First-principles data

[r2SCAN+rVV10 shifted to the HSE06 gap] C₁₄H₁₂Co₃N₂O₁₂ (space group No. 2): RI at 589 nm (vibration direction 41° from b) = 1.65, 589 nm refractive index along an indicatrix axis inclined at 35° to a = 1.86, principal refractive index at 589 nm (axis inclined 45° to c) = 1.93
[r2SCAN shifted to the HSE06 gap] FeGa2SeS3 (space group P1): principal refractive index at 589 nm (axis inclined 40° to c) = 2.34, RI at 589 nm (vibration direction 22° from b) = 2.36, 589 nm refractive index along an indicatrix axis inclined at 18° to a = 2.37
[r2SCAN+rVV10 shifted to the HSE06 gap] RbCmS₄ (space group No. 125): ordinary refractive index at 589 nm = 2.66, refractive index at 589 nm for light polarized along c = 2.24
[r2SCAN shifted to the HSE06 gap] Na4PuO4(OH)3·2H2O (space group P-1): principal refractive index at 589 nm (axis inclined 27° to c) = 1.61, RI at 589 nm (vibration direction 62° from b) = 1.78, 589 nm refractive index along an indicatrix axis inclined at 31° to a = 1.80
[r2SCAN+U shifted to the HSE06 gap] Na₃Fe₅O₉ (space group No. 15): nb(589 nm) = 1.99, principal refractive index at 589 nm (axis inclined 43° to c) = 2.02, 589 nm refractive index along an indicatrix axis inclined at 44° to a = 2.05
[r2SCAN+rVV10 shifted to the HSE06 gap] K₂AgP (space group No. 63): refractive index along the a axis at 589 nm = 2.54, nb(589 nm) = 3.10, refractive index at 589 nm for light polarized along c = 3.51
[r2SCAN+rVV10 shifted to the HSE06 gap] C₄H₄BrN₂NaO₃ (space group No. 15): nb(589 nm) = 1.62, refractive index at 589 nm normal to the bc plane = 1.75, refractive index at 589 nm for light polarized along c = 1.82
[r2SCAN+U shifted to the HSE06 gap] MgCrSi₂O₆ (space group No. 14): principal refractive index at 589 nm (axis inclined 39° to c) = 1.70, 589 nm refractive index along an indicatrix axis inclined at 27° to a = 1.71, nb(589 nm) = 1.72
[r2SCAN+rVV10 shifted to the HSE06 gap] C19H14N2O4 (space group P-1): principal refractive index at 589 nm (axis inclined 43° to c) = 1.56, 589 nm refractive index along an indicatrix axis inclined at 44° to a = 2.12, principal refractive index at 589 nm (axis inclined 47° to c) = 3.24
[r2SCAN+rVV10 shifted to the HSE06 gap] Pb₂CdO₂IBr (space group No. 8): principal refractive index at 589 nm (axis inclined 49° to c) = 2.36, nb(589 nm) = 2.45, 589 nm refractive index along an indicatrix axis inclined at 16° to a = 2.49
[r2SCAN+rVV10 shifted to the HSE06 gap] Ba₂CdZnO₂Te₂ (space group No. 156): ordinary refractive index at 589 nm = 2.58, refractive index at 589 nm for light polarized along c = 2.32
[r2SCAN+rVV10 shifted to the HSE06 gap] Cs3NdHo2Se6 (space group C2/m): refractive index n for 589 nm light polarised normal to (001) = 2.36, nb(589 nm) = 2.47, refractive index along the a axis at 589 nm = 2.47